{"formula": "Ge2 Mn4 Pt2 Y1", "sg": "I4/mmm", "xc": "r²SCAN+rVV10", "magnetic moment [μB per atom]": 0.00}
{"formula": "O4 Sb1 Tl1", "sg": "I4_1md", "xc": "r²SCAN+rVV10", "magnetic moment [μB per atom]": 0.00}
{"formula": "Al3 Co4 Zn1", "sg": "Im-3m", "xc": "r2SCAN", "magnetic moment [μB per atom]": 0.00}
{"formula": "Ca1 Eu1 O3 Sr1", "sg": "C2/c", "xc": "r2SCAN", "magnetic moment [μB per atom]": 1.17}
{"formula": "NdCrO3", "sg": "Pnma", "xc": "HSE06", "remark": "4f moments left out", "magnetic moment [μB per atom]": 0.00}
{"formula": "Ag5Pb2O6", "sg": "P-3m1", "xc": "r2SCAN", "magnetic moment [μB per atom]": 0.00}
{"formula": "Dy2 Li2 O9 P2", "sg": "I-42m", "xc": "r2SCAN", "remark": "4f moments left out", "magnetic moment [μB per atom]": 0.00}
{"formula": "Au2 Cu3 Pd1", "sg": "P4/nmm", "xc": "r2SCAN", "magnetic moment [μB per atom]": 0.00}
{"formula": "Tm2O3 (thulium sesquioxide)", "sg": "R-3c", "xc": "r2SCAN", "remark": "4f moments left out", "magnetic moment [μB per atom]": 0.00}
{"formula": "K1 La1 Na1 O5 Ta1", "sg": "P4/nmm", "xc": "r²SCANh", "magnetic moment [μB per atom]": 0.00}
{"formula": "Mg1 O8 Rb2 W2", "sg": "C2/m", "xc": "r2SCAN", "magnetic moment [μB per atom]": 0.00}
{"formula": "Ba2 O6 Pb1 Te1", "sg": "R-3", "xc": "r²SCAN+rVV10", "magnetic moment [μB per atom]": 0.00}
{"formula": "PbFe2O4", "sg": "P63", "xc": "r²SCAN+U", "magnetic moment [μB per atom]": 0.00}
{"formula": "Na2GeN2", "sg": "Ibam", "xc": "HSEsol", "magnetic moment [μB per atom]": 0.00}
{"formula": "half-Heusler ScPtSb", "xc": "r²SCAN+rVV10", "magnetic moment [μB per atom]": 0.00}
{"formula": "C6 S1 Tl2", "sg": "R-3m", "xc": "r²SCAN+rVV10", "magnetic moment [μB per atom]": 0.00}